* Al2O3 [Pbcn], neutral Li interstitial, 40-atom cell, O-rich: SevenNet-0 (machine-learned potential) defect formation enthalpy ΔHf 3.01 eV
* ordered MoSe1.5Te0.5 [P3m1], neutral selenium monovacancy (V(Se)) (site 3 of 3), 24 atoms per supercell, pure elements as reference: PBE+D3(BJ) defect formation enthalpy ΔHf 3.37 eV